crystal; space group; case; method; remark; result
Pd₂In₃; P3̄m1, #164; -; mBEEF; doubtful; electronic density of states near the Fermi level (within about 0.4 eV) 0.298 states/eV per atom
Cs₂AgCl; Cmcm, #63; neutral Cs monovacancy (7-fold site), 40-atom host supercell; r2SCAN; -; "average outward breathing displacement of the defect's nearest neighbours 0.070 Å; greatest distance moved by any host atom 0.176 Å"
NbMo2SSe5; Cm; -; rVV10; -; volume per atom 21.3 Å3/atom
tetragonal perovskite SnTiO₃; P4mm, #99; -; TASK; -; "lowest photon energy hν with α ≥ 10 μm⁻¹ 3.241 eV; reflectance R at λ = 589 nm 16.90 %; index of refraction at 589 nm 2.396; Im(ñ) at 589 nm 0.000; index of refraction at 193 nm 2.744; Im(ñ) at 193 nm 1.106"